Simulation summary

- orthorhombic TiAgYS4 [Imma], on the lattice of YAgHfS4: r2SCAN meta-GGA mean nearest-neighbour distance 2.528 Å, average distance from the Ti site to its 6 nearest neighbors 2.503 Å
- CrCoNi2 [P4/mmm], on the lattice of CrCoPt2: r2SCAN meta-GGA mean nearest-neighbour distance 2.683 Å, average distance from the Ni site to its 12 nearest neighbors 2.699 Å
- rhombohedral ordered In0.2Al0.8P [R3m], +1% biaxial strain in the (0001) plane, other dimensions held: r2SCAN meta-GGA mean nearest-neighbour distance 2.390 Å, minimum distance from In to its nearest neighbors 2.494 Å, largest In–ligand distance in the first coordination shell 2.562 Å
- Mg4SSe3 [Pm-3m], +1.6% uniaxial strain along [110], other dimensions held: r2SCAN meta-GGA mean nearest-neighbour distance 2.700 Å, minimum distance from Mg to its nearest neighbors 2.700 Å, largest Mg–ligand distance in the first coordination shell 2.722 Å